| compound | space group | functional | result | measured |
|---|---|---|---|---|
| PbSi5C6 | Cm | PET-MAD-S 1.6 (machine-learned potential) | shear modulus (Hill average) 145.8 GPa; Young's modulus (Hill average) 349.9 GPa; highest zone-centre vibration of the computed cell 876.3 cm⁻¹; Poisson's ratio (Hill average) 0.200; longitudinal speed of sound in a polycrystal 8.784 km/s; transverse speed of sound in a polycrystal 5.380 km/s | - |
| Li4Mg2Ag8ZnCd | P2/m, No. 10 | SevenNet-0 (machine-learned potential) | shear modulus (Hill average) 8.43 GPa; Young's modulus (Hill average) 24.10 GPa; highest zone-centre vibration of the computed cell 279.5 cm⁻¹; energy of mixing from Li2MgAg4Cd and Li2MgAg4Zn in the R-3m structure -1.114 meV/atom | - |
| Zn4TeSSe2 | Pm, No. 6 | Stillinger-Weber (force field) | shear modulus (Hill average) 34.33 GPa; Young's modulus (Hill average) 90.08 GPa; highest zone-centre vibration of the computed cell 415.4 cm⁻¹; energy of mixing from Zn2SSe and Zn2TeSe in the Pmc21 structure 26.02 meV/atom; Poisson's ratio (Hill average) 0.312; longitudinal speed of sound in a polycrystal 4.965 km/s | - |
| Fe3NiAsP | Pmn21 | MACE-MPA-0 (machine-learned potential) | shear modulus (Hill average) 48.67 GPa; Young's modulus (Hill average) 131.0 GPa; highest zone-centre vibration of the computed cell 336.7 cm⁻¹; energy of mixing from Fe3NiP2 and Fe3NiAs2 in the Pmn21 structure -13.84 meV/atom; Poisson's ratio (Hill average) 0.345; longitudinal speed of sound in a polycrystal 5.136 km/s | - |
| Fe2Te3Se | Pm, No. 6 | PET-OMat-S (machine-learned potential) | shear modulus (Hill average) 68.90 GPa; Young's modulus (Hill average) 170.2 GPa; highest zone-centre vibration of the computed cell 273.2 cm⁻¹; energy of mixing from FeTe2 and FeSe2 in the Pnnm structure 26.34 meV/atom; Poisson's ratio (Hill average) 0.235; longitudinal speed of sound in a polycrystal 5.021 km/s | - |
| HfZrN2 | Pmma, No. 51 | MACE-MPA-0 (machine-learned potential) | shear modulus (Hill average) 148.4 GPa; Young's modulus (Hill average) 371.7 GPa; Poisson's ratio (Hill average) 0.253 | - |
| Ta3TiGe2Si6 | C2 | PET-OMat-S (machine-learned potential) | shear modulus (Hill average) 111.8 GPa; Young's modulus (Hill average) 273.3 GPa; highest zone-centre vibration of the computed cell 389.9 cm⁻¹; energy of mixing from Ti2GeSi3 and Ta2GeSi3 in the C2 structure -6.926 meV/atom | - |
| AlAs | - | GFN1-xTB (tight binding) | shear modulus (Hill average) 27.48 GPa; Young's modulus (Hill average) 72.47 GPa; elastic constant C11 89.65 GPa; elastic constant C12 55.20 GPa; elastic constant C44 37.58 GPa; Poisson's ratio (Hill average) 0.319 | shear modulus 44 GPa, Young's modulus 116 GPa, C11 119.3 GPa (zinc blende, 300 K), C12 57.2 GPa (zinc blende, 300 K), C44 59 GPa, Poisson's ratio 0.3 (zincblende) |
| Sn2SiGeO8 | Immm, No. 71 | SevenNet-l3i5 (machine-learned potential) | shear modulus (Hill average) 110.7 GPa; Young's modulus (Hill average) 281.8 GPa; highest zone-centre vibration of the computed cell 775.0 cm⁻¹; energy of mixing from SnGeO4 and SnSiO4 in the Cmmm structure 5.243 meV/atom | - |
| SiC3 | P-4m2, No. 115 | GGA-PBEsol | shear modulus (Hill average) 262.9 GPa; Young's modulus (Hill average) 606.0 GPa; Poisson's ratio (Hill average) 0.153; longitudinal speed of sound in a polycrystal 13.84 km/s; transverse speed of sound in a polycrystal 8.860 km/s; elastic Debye temperature 1452 K | - |
| Sn5Ge2Si3 | R3m | MACE-MPA-0 (machine-learned potential) | shear modulus (Hill average) 16.84 GPa; Young's modulus (Hill average) 45.89 GPa; elastic constant C11 77.83 GPa; elastic constant C12 41.96 GPa; elastic constant C13 41.84 GPa; elastic constant C33 97.15 GPa | - |
| IrNiSi2 | Pmm2 | MACE-MPA-0 (machine-learned potential) | shear modulus (Hill average) 69.92 GPa; Young's modulus (Hill average) 185.1 GPa; Poisson's ratio (Hill average) 0.324 | - |
| SrLaSn8 | Amm2, No. 38 | MACE-MPA-0 (machine-learned potential) | shear modulus (Hill average) 17.86 GPa; Young's modulus (Hill average) 47.04 GPa; highest zone-centre vibration of the computed cell 140.3 cm⁻¹; energy of mixing from SrSn4 and LaSn4 in the Cmcm structure -0.521 meV/atom; Poisson's ratio (Hill average) 0.317; longitudinal speed of sound in a polycrystal 3.124 km/s | - |
| Mg2CdZnO4 | Amm2, No. 38 | MACE-MPA-0 (machine-learned potential) | shear modulus (Hill average) 27.51 GPa; Young's modulus (Hill average) 75.20 GPa; Poisson's ratio (Hill average) 0.366; longitudinal speed of sound in a polycrystal 5.508 km/s; transverse speed of sound in a polycrystal 2.529 km/s; elastic Debye temperature 351.9 K | - |
| CaCO | I4mm, No. 107 | MACE-MPA-0 (machine-learned potential) | shear modulus (Hill average) 31.91 GPa; Young's modulus (Hill average) 85.92 GPa; elastic constant C11 113.3 GPa; elastic constant C12 71.41 GPa; elastic constant C13 55.70 GPa; elastic constant C33 295.9 GPa | - |
| MgCr2Se4 | Fd-3m | MACE-MPA-0 (machine-learned potential) | shear modulus (Hill average) 19.48 GPa; Young's modulus (Hill average) 53.13 GPa; elastic constant C11 80.06 GPa; elastic constant C12 57.50 GPa; elastic constant C44 28.08 GPa; Poisson's ratio (Hill average) 0.364 | - |